formula  space group  functional  alloy formation enthalpy from the R-3c parent compounds CaAl<sub>2</sub>B<sub>2</sub>O<sub>7</sub> and CaGa<sub>2</sub>B<sub>2</sub>O<sub>7</sub> [meV/atom]
rhombohedral ordered CaAl<sub>0.5</sub>Ga<sub>1.5</sub>B<sub>2</sub>O<sub>7</sub>  R3  r2SCAN  -0.381